Calculated properties

Calculations on the gas-phase reaction Zr(N(CH3)2)4 → Zr(CH3NCH2)(N(CH3)2)2 + HN(CH3)2 with RPBE//PBE0-D3(BJ) (remark: not checked against measurements) yield a ΔH_298K of reaction of 179.4 kJ/mol.